| Crystal | Space group | System | Method | Remark | Result |
|---|---|---|---|---|---|
| TaSiC$_{2}$ | P6$_{3}$mc | - | PBEsol | - | D(E) averaged from about 0.4 eV below to about 0.4 eV above E$_{F}$ 0.344 states/eV per atom |
| ZnPd$_{2}$Ti | P4/mmm | - | PBE | doubtful: it includes the strain energy of another functional's geometry | ΔH$_{f}$ -0.56 eV atom⁻¹ |
| IrLaSi$_{3}$ | I4mm | substitutional Ba impurity at the La site (BaLa), 1 in 5 | r2SCAN | - | D(E) averaged from about 0.4 eV below to about 0.4 eV above E$_{F}$ 0.289 states/eV per atom |
| AuAsP2Se7 | C2 | sheet, 1 layer | PBE+D3(BJ) | - | calculated band gap E$_{g}$ 0.67 eV |
| AlScN$_{2}$ | P3m1 | (11-20) surface plane, 5.0 Å film | HSE06 | - | calculated band gap E$_{g}$ 2.77 eV |
| thortveitite-type In$_{2}$Ge$_{2}$O$_{7}$ | - | (110) surface plane, 10.5 Å film | PBEsol | - | CBM depth below vacuum 5.74 eV |
| TaRu3 | Pm-3m | (111) surface, 6.7 Å film | r2SCAN | - | mean NN distance 2.665 Å; film thickness t from the outermost nuclear positions 4.356 Å; smallest interatomic separation 2.630 Å |
| Al$_{2}$SeS | P-6m2 | substitutional N impurity at the S site (NS), 1 in 8 | PBE+D3(BJ) | - | substitutional energy 1.62 eV |